First-principles data

With r²SCAN, we obtain for a C_O center (4-fold site) in MgVO3 in Cmcm (substituted fraction x = 1/18) a total spin magnetic moment of the cell of 4 μ_B and a maximum site-projected spin moment of 0.788 μ_B.
Calculations on a Va_Ba⁰ center in Ba2CN2Br2 in C2/m (28-site supercell) with GGA-PBEsol yield a total spin magnetic moment of the cell of 2 μ_B and a maximum site-projected spin moment of 0.216 μ_B.
With r²SCAN, we obtain for Mg substituting for Ge (6-fold site) in titanite-type CaGe2O5 in C2/c (1 in 8) a total spin magnetic moment of the cell of 2 μ_B and a maximum site-projected spin moment of 0.712 μ_B.
Calculations on Rb substituting for Sr in tetragonal SrHfO3 in I4/mcm (1 in 8) with r²SCAN+rVV10 (remark: doubtful: the moment doesn't fit the electron count, so bands are partly filled on this k-mesh) yield a total spin magnetic moment of the cell of 0.687 μ_B and a maximum site-projected spin moment of 0.044 μ_B.